Simulation summary

amorphous InGaZnO4 quenched at 270 K/ps, O atom (bonded to 3 Ga; 3.15 Å from the defect) at interstitial H (charge -1; as H on metal; nearest metals Zn at 1.7 Å, In at 1.9 Å, Ga at 2.9 Å, In at 3.1 Å and Ga at 3.5 Å) / r2SCAN (remark: such values missed their lab check; a learned potential made the glass; usually not the lowest form at this charge; includes a lasting rearrangement of the glass) / ¹⁷O quadrupole coupling C_Q (eQV_zz/h): 5.26 MHz / EFG tensor asymmetry: 0.37